{"formula": "TlGaSeTe", "sg": "R3m", "case": "sheet, 2 layers", "xc": "r²SCAN+D3(BJ)", "remark": "doubtful", "ionization potential [eV]": 4.22}
{"formula": "TaVO5", "sg": "P21/m", "xc": "r²SCAN", "remark": "doubtful: it includes the strain energy of another functional's geometry", "formation energy [eV per atom]": -2.77}
{"formula": "WSSe", "case": "neutral S antisite on the Se site (S(Se)) in a sheet, calculated in a cell of 36 atoms", "xc": "LDA", "remark": "doubtful", "ionization potential [eV]": 5.40}
{"formula": "Ta2Co", "sg": "I4/mcm", "case": "(101) surface, 9.5 Å film", "xc": "LDA", "calculated band gap [eV]": 0.00, "measured": "bulk Ta2Co (C16, I4/mcm): band gap 0 eV (a metal, no gap)"}